{"compound": "Q³ α-cristobalite SiO2(101) surface (4.9 SiOH nm⁻²)", "system": "band of the O-H stretch of OH bonded to Hf (the 2nd highest in wavenumber of 3 such; one mode per cell) at the reacting site before the step Hf-O-H* + InMe3 → Hf-O-InMe2* + CH4 (earlier: HfCl4 binds at O-H and loses Cl as HCl, then H2O replaces the grafted group's Cl with OH, releasing HCl (three times)), A_cell = 1.6 nm²", "method": "r2SCAN+rVV10", "remark": "not checked against measurements", "infrared intensity (per cell, field normal to the surface) [km/mol]": 0.3}
{"compound": "amorphous Si3N4 with 4.3 NH2 and 4.3 NH per nm²", "system": "band of the Si-N stretch of NH2 bonded to Si (mixed with the wag of NH2 bonded to Si; the lower in wavenumber of 2 such; one mode per cell) at the reacting site before the step N-H* + SiMe3(NMe2) → N-SiMe3* + HNMe2, 1.2 nm² cell", "method": "GGA-PBEsol", "remark": "not checked against measurements; one small patch, and a learned potential made the glass; rough, from few k-points", "infrared intensity (per cell, summed over both in-plane directions) [km/mol]": 140}